Simulation summary

PET-OMAD-S+D3(BJ) (machine-learned potential) run on C16H10ZnN4O2 [P-1], at 3 GPa finished: lowest optical phonon at the zone centre (negative if imaginary) = -25.63 cm⁻¹
PET-MAD-S 1.6 (machine-learned potential) run on HfAuAg4 [F-43m, cubic] finished: lowest optical phonon at the zone centre (negative if imaginary) = -49.19 cm⁻¹
rVV10 run on CBrN [Pmmn], at 1.5 GPa finished: lowest optical phonon at the zone centre (negative if imaginary) = 69.64 cm⁻¹
rVV10 run on C22H18O2 [P-1, triclinic] finished: lowest optical phonon at the zone centre (negative if imaginary) = 39.66 cm⁻¹
LDA+U run on Na2UO4 [Cmmm, orthorhombic] finished: lowest optical phonon at the zone centre (negative if imaginary) = 81.86 cm⁻¹
PET-OMat-S (machine-learned potential) run on MnPt7Si2 [I4/mmm, tetragonal] finished: lowest optical phonon at the zone centre (negative if imaginary) = 59.13 cm⁻¹
PET-MAD-S 1.6 (machine-learned potential) run on Ti3MoSi2 [Fmm2, orthorhombic] finished: lowest optical phonon at the zone centre (negative if imaginary) = 150.7 cm⁻¹
PET-OMat-S (machine-learned potential) run on Fe3Co2PtNi2 [Fmmm, orthorhombic] finished: lowest optical phonon at the zone centre (negative if imaginary) = 92.00 cm⁻¹